Simulation summary

1. Sn2Ge2RuP4 in P1: LDA m_e* 0.18 mₑ
2. Pt2AgZn in P4/mmm, pressure: 6 GPa: LDA (VWN) electronic density of states near the Fermi level (within about 0.2 eV) 0.325 states/eV per atom
3. PbCd3Se3Te in Pmm2, +3% (010) biaxial strain: B3LYP calculated band gap 2.18 eV
4. BaAg2TiF8 in P2/m: HSE06 calculated band gap 3.74 eV
5. RbTaSe2 in P-6m2: SCAN+rVV10 m_e* 0.58 mₑ
6. CaAuAgIn in F-43m: HSE06 cell volume per atom 21.7 Å^3/atom
7. SrGaAs in P3m1: r2SCAN hole effective mass (harmonic mean over directions) 0.272 mₑ
8. Ni4BC in P4/mmm, using the Ag4BC cell parameters: PBEsol+DMFT long-time d-shell moment in the paramagnet (maximum over sites) 0.101 Bohr magnetons, highest instantaneous on-site magnetic moment of the d electrons 1.093 Bohr magnetons, quasi-particle mass in units of the bare band mass 1.605